{"compound": "Hf3CO2", "space_group": "Immm", "method": "DFT-HSE06", "cell volume per atom [Å³ per atom]": 12.1}
{"compound": "Pd2PtAl", "space_group": "P4/mmm", "method": "DFT (LDA)", "electronic density of states near the Fermi level (within about 0.2 eV) [states/eV per atom]": 0.463, "avg. Fermi velocity vF [10⁵ m/s]": 6.394, "arithmetic mean of the Voigt and Reuss shear moduli [GPa]": 70.80, "Young's modulus E in the Hill approximation [GPa]": 192.4, "elastic modulus C11 [GPa]": 318.3, "elastic modulus C12 [GPa]": 153.8}
{"compound": "YSbO3", "space_group": "R3m", "system": "on the lattice of InSbO3", "method": "HSE06+BSE", "electron–hole binding energy of the lowest direct excitonic state [eV]": 0.419, "excitation energy of the lowest-lying bright excitonic state [eV]": 4.371, "refractive index at λ = 589 nm from the Bethe–Salpeter equation": 2.188}
{"compound": "Cs2K2Cd4AsP3", "space_group": "Cm", "method": "DFT-HSE06", "lowest ω_opt(Γ) (< 0 if imaginary) [1/cm]": 41.05}
{"compound": "NaLi3O2", "space_group": "Pn-3m", "method": "DFT (LDA)", "calculated VBM–CBM gap [eV]": 4.17}
{"compound": "WMo3Se8", "space_group": "P-6m2", "system": "+1.5% uniaxial strain along [11-20]", "method": "HSE06+D3(BJ)", "cell volume per atom [Å³ per atom]": 19.0}
{"compound": "HfZr2Au", "space_group": "P4/mmm", "method": "WC", "cell volume per atom [Å³ per atom]": 20.6}
{"compound": "In4GaP5", "space_group": "I-4", "method": "DFT-PBEsol", "harmonic mean of the directional hole effective masses [mₑ]": 0.137, "arithmetic mean of the Voigt and Reuss shear moduli [GPa]": 35.50, "Young's modulus E in the Hill approximation [GPa]": 91.10, "elastic modulus C11 [GPa]": 109.5, "elastic modulus C12 [GPa]": 45.81}
{"compound": "Sn5S2Se2Te", "space_group": "R3m", "system": "on the lattice of Ge5S2Se2Te", "method": "DFT (LDA)", "electronic density of states near the Fermi level (within about 0.2 eV) [states/eV per atom]": 0.110}
{"compound": "B3N2P", "space_group": "Imm2", "system": "-0.5% biaxial strain in the (100) plane", "method": "DFT-r2SCAN", "lowest ω_opt(Γ) (< 0 if imaginary) [1/cm]": 384.1, "lattice thermal conductivity (κxx + κyy + κzz)/3 at room temperature [W m⁻¹ K⁻¹]": 165.7, "average lattice thermal conductivity of the isotopically pure crystal at room temperature [W m⁻¹ K⁻¹]": 187.1}
{"compound": "Ba2SrSiO5", "space_group": "I4/mcm", "method": "DFT-PBEsol", "frequency of the highest optical mode at Γ in the computed cell [1/cm]": 883.2}
{"compound": "Hg2Zn3S2Te3", "space_group": "R3m", "method": "DFT-r2SCAN", "a [angstrom]": 4.259, "unit cell dimension c [angstrom]": 52.35, "calculated density [g/cm3]": 6.325, "mean NN distance [angstrom]": 2.506, "shortest Te–neighbor distance in the first coordination shell [angstrom]": 2.626, "maximum first-shell bond length around tellurium [angstrom]": 2.806}